Simulation summary

L1₂-ordered AgPt3, cell and coordinates from the r²SCAN meta-GGA
functional: r2SCAN + Boltzmann transport with a constant mean free path
remark: this method missed its lab check
ordinary Hall effect (OHE) coefficient at 295 K (weak field, negative for electrons): -0.822 ×10⁻¹⁰ m³/C

tungsten diphosphide in #36, structure optimized with r2SCAN, axes chosen so that b > c > a
functional: r2SCAN + Boltzmann transport with a constant relaxation time
remark: this method missed its lab check on Hall coefficients for a constant mean free path; a component's sign depends on the scattering that is assumed; so anisotropic that a polycrystal's value can lie far from the mean
low-field ordinary Hall constant at 295 K for a field applied along the a direction (positive if hole-like): -18.3 ×10⁻¹⁰ m³/C
ordinary RH (B ∥ b, B → 0, 295 K): -10.2 ×10⁻¹⁰ m³/C
normal Hall coefficient at 295 K in a weak magnetic field parallel to c (negative for n-type conduction): -28.7 ×10⁻¹⁰ m³/C
orientationally averaged weak-field ordinary Hall coefficient at 295 K: -19.1 ×10⁻¹⁰ m³/C

pyrite-type platinum diantimonide in #205, cell and coordinates from the r²SCAN meta-GGA
functional: r2SCAN + Boltzmann transport with a constant mean free path
remark: this method missed its lab check; its Fermi surface is small, so slight doping could change this greatly; it has a gap, or nearly one, in some functional, so may be no metal; the mean Hall coefficient's sign depends on the scattering that is assumed; the bands' parts of the mean Hall coefficient nearly cancel, so unequal scattering could change even its sign
ordinary Hall effect (OHE) coefficient at 295 K (weak field, negative for electrons): 361 ×10⁻¹⁰ m³/C

Ca-Mg-Pd compound Ca2MgPd2 in #71, r2SCAN-relaxed structure, a < b < c
functional: PBEsol + Boltzmann transport with a constant relaxation time
remark: the same calculation in r2SCAN missed its lab check on Hall coefficients for a constant mean free path; the mean Hall coefficient's sign depends on the scattering that is assumed
low-field ordinary Hall constant at 295 K for a field applied along the a direction (positive if hole-like): 0.282 ×10⁻¹⁰ m³/C
ordinary RH (B ∥ b, B → 0, 295 K): -0.476 ×10⁻¹⁰ m³/C
normal Hall coefficient at 295 K in a weak magnetic field parallel to c (negative for n-type conduction): 0.593 ×10⁻¹⁰ m³/C
orientationally averaged weak-field ordinary Hall coefficient at 295 K: 0.133 ×10⁻¹⁰ m³/C

ZrRuSi in P-62m, r2SCAN structure
functional: PBEsol + Boltzmann transport with a constant relaxation time
remark: the same calculation in r2SCAN missed its lab check on Hall coefficients for a constant mean free path; so anisotropic that a polycrystal's value can lie far from the mean
low-field ordinary Hall constant at 295 K for a field applied along the a direction (positive if hole-like): -0.949 ×10⁻¹⁰ m³/C
normal Hall coefficient at 295 K in a weak magnetic field parallel to c (negative for n-type conduction): -5.66 ×10⁻¹⁰ m³/C
orientationally averaged weak-field ordinary Hall coefficient at 295 K: -2.52 ×10⁻¹⁰ m³/C

ruthenium, cell and coordinates from the r²SCAN meta-GGA
functional: HSE06 + Boltzmann transport with a constant mean free path
remark: the same calculation in r2SCAN missed its lab check
low-field ordinary Hall constant at 295 K for a field applied along the a direction (positive if hole-like): 0.360 ×10⁻¹⁰ m³/C
normal Hall coefficient at 295 K in a weak magnetic field parallel to c (negative for n-type conduction): 0.040 ×10⁻¹⁰ m³/C
orientationally averaged weak-field ordinary Hall coefficient at 295 K: 0.253 ×10⁻¹⁰ m³/C

Hf2Ni in I4/mcm
functional: r2SCAN + Boltzmann transport with electron-phonon scattering
remark: this method missed its lab check on Hall coefficients for a constant mean free path
low-field ordinary Hall constant at 295 K for a field applied along the a direction (positive if hole-like): 6.45 ×10⁻¹⁰ m³/C
normal Hall coefficient at 295 K in a weak magnetic field parallel to c (negative for n-type conduction): 4.97 ×10⁻¹⁰ m³/C
orientationally averaged weak-field ordinary Hall coefficient at 295 K: 5.96 ×10⁻¹⁰ m³/C
lattice-scattering-limited Hall mobility at 295 K based on averages over directions: 5.9 cm²/(V s)

Zr2Sb (zirconium antimonide) in #139, cell and coordinates from the r²SCAN meta-GGA
functional: r2SCAN + Boltzmann transport with a constant mean free path
remark: this method missed its lab check; so anisotropic that a polycrystal's value can lie far from the mean
low-field ordinary Hall constant at 295 K for a field applied along the a direction (positive if hole-like): 4.23 ×10⁻¹⁰ m³/C
normal Hall coefficient at 295 K in a weak magnetic field parallel to c (negative for n-type conduction): 0.591 ×10⁻¹⁰ m³/C
orientationally averaged weak-field ordinary Hall coefficient at 295 K: 3.02 ×10⁻¹⁰ m³/C